Simulation summary

MnIr4CuGa2 (P4/mmm) by GGA-PBEsol -> volume 13 Å³/atom
Ni3Ag6Sn2Bi (P3m1) by r2SCAN+rVV10 -> volume 17 Å³/atom